DFT results

Sr₂Bi₂O₇ in Imma, O vacancy defect, Wyckoff position 8h (0, 0.09, 0.27), chemical potentials set by the host's decomposition phases / r²SCAN with HSE06 band edges / energy of defect formation with the Fermi level at the gap centre -0.45 eV
BaSnF₆ in R3̄, Sn on the Ba site, defect formation energy minimized over growth conditions / r²SCAN with HSE06 band edges (remark: further charges may be stable) / energy of defect formation with the Fermi level at the gap centre 0.33 eV
GeTa2O6 in Cc, interstitial H, in the growth that favours it most / r²SCAN with HSE06 band edges / energy of defect formation with the Fermi level at the gap centre 1.06 eV
AuOF in R3̄, N substitutional on O, assuming phase equilibrium with the bulk decomposition products / r²SCAN with HSE06 band edges / energy of defect formation with the Fermi level at the gap centre 3.18 eV
Ag2BeSnS4 in I-4, Ag vacancy, site 2a at 0 0 0, in the growth that favours it most / r²SCAN with HSE06 band edges / energy of defect formation with the Fermi level at the gap centre 0.42 eV
xenotime-type ScPO₄, H in an interstitial position, defect formation energy minimized over growth conditions / r²SCAN with HSE06 band edges / energy of defect formation with the Fermi level at the gap centre 1.63 eV
BaAg₂SnSe₄ in I222, Ag vacancy defect, defect formation energy minimized over growth conditions / r²SCAN+rVV10 with HSE06 band edges / energy of defect formation with the Fermi level at the gap centre -0.43 eV
NASICON-type NaHf₂(AsO₄)₃, Si substitutional on As, defect formation energy minimized over growth conditions / r²SCAN with HSE06 band edges (remark: further charges may be stable) / energy of defect formation with the Fermi level at the gap centre 0.30 eV
Y₄GeTe₄ in C2/m, F substitutional on Te, 4i, frac. coords. 0.4 0 0.6, growth conditions minimizing the defect's E_form / r²SCAN+rVV10 with HSE06 band edges / energy of defect formation with the Fermi level at the gap centre 0.92 eV
alpha-AgSbS2 in C2/c, Te on Sb's site, in the growth that favours it most / r²SCAN with HSE06 band edges / energy of defect formation with the Fermi level at the gap centre 0.60 eV
Ge7Si25 in P1, In on Ge's site, site 1a at 1.0 0.99 0.25, in the growth that favours it most / r²SCAN with HSE06 band edges / energy of defect formation with the Fermi level at the gap centre 1.07 eV
CsTbZnSe3 in Cmcm, Zn vacancy, in the growth that favours it most / r²SCAN+rVV10 with HSE06 band edges / energy of defect formation with the Fermi level at the gap centre 0.11 eV
RhSF in P3m1, Ni substitutional on Rh, defect formation energy minimized over growth conditions / r²SCAN+rVV10 with HSE06 band edges (remark: further charges may be stable) / energy of defect formation with the Fermi level at the gap centre 1.94 eV
C7H7NO6Sr in P-1, N vacancy, in equilibrium with the phases into which the crystal would decompose / r²SCAN+rVV10 with HSE06 band edges / energy of defect formation with the Fermi level at the gap centre 1.36 eV
Mg3ZnS4 in P-43m, S on Zn's site, in the growth that favours it most / r²SCAN with HSE06 band edges / energy of defect formation with the Fermi level at the gap centre 2.25 eV
stannite Cu2CdSnSe4 in I-42m, Li on Cd's site, in the growth that favours it most / r²SCAN with HSE06 band edges / energy of defect formation with the Fermi level at the gap centre 0.34 eV
CuPdSbS₃ in P2₁2₁2₁, Pd on the Sb site, defect formation energy minimized over growth conditions / r²SCAN with HSE06 band edges (remark: further charges may be stable) / energy of defect formation with the Fermi level at the gap centre 1.04 eV
In₃AsSe₆ in P1̄, In vacancy defect, 2i, frac. coords. 0.24 0.68 0.28, growth conditions minimizing the defect's E_form / r²SCAN+rVV10 with HSE06 band edges (remark: further charges may be stable) / energy of defect formation with the Fermi level at the gap centre 0.41 eV
MgGeN₂ in Cm, Ge on the N site, Wyckoff 2a, (x, y, z) = (0.2, 0, 0.09), μ_i fixed by the compound's decomposition products / r²SCAN with HSE06 band edges (remark: further charges may be stable) / energy of defect formation with the Fermi level at the gap centre 4.38 eV
tetradymite-type Sb₂Te₂Se, interstitial Se, defect formation energy minimized over growth conditions / r²SCAN+rVV10 with HSE06 band edges (remark: further charges may be stable) / energy of defect formation with the Fermi level at the gap centre 1.64 eV
BaPdTe in I4₁md, N substitutional on Te, defect formation energy minimized over growth conditions / r²SCAN+rVV10 with HSE06 band edges / energy of defect formation with the Fermi level at the gap centre 2.77 eV
BaSi₆ON₈ in Imm2, N on the Si site, Wyckoff site 8e at 0.2, 0.34, 0.97, growth conditions giving the lowest defect formation energy / r²SCAN with HSE06 band edges (remark: further charges may be stable) / energy of defect formation with the Fermi level at the gap centre 7.38 eV
half-Heusler ScNiBi in F4̄3m, Sn substitutional on Bi, defect formation energy minimized over growth conditions / r²SCAN with HSE06 band edges (remark: Its formation energy is below zero at every Fermi level, so either the crystal takes up this defect in bulk, or a competing phase that would limit it isn't listed) / energy of defect formation with the Fermi level at the gap centre -0.54 eV
galena (PbS), La substitutional on Pb, defect formation energy minimized over growth conditions / r²SCAN+rVV10 with HSE06 band edges (remark: further charges may be stable) / energy of defect formation with the Fermi level at the gap centre -0.08 eV